Computed values

Calculations on triclinic SnZrICl5 (#1) with PET-OMAD-S (machine-learned potential) yield a K0 of 12 GPa.

With PET-OMAD-S (machine-learned potential), we obtain for rhombohedral BaCaIrGa (#160) a K0 of 44 GPa.